Calculated properties

Calculations on an N atom (in C9H17HfN2; bonded to 2 C and Hf, and to Ti of the surface; one of 2 alike) of the adsorbed product of the step HfCp(NMe2)3 → Hf(C5H5)(NMe2)2* + NMe2* on bare, unpassivated (100) TiN (0.86 nm⁻² coverage) with r²SCAN ΔSCF on r²SCAN+rVV10 geometries (remark: not checked against measurements; the program warned about the relaxation's electronic state; the product may have lower forms) yield an initial-state part of the N 1s shift (relative to N bonded to 2 C and Hf in gaseous HfCp(NMe2)3, after adding the adsorbate-free surface's work function) of 0.93 eV.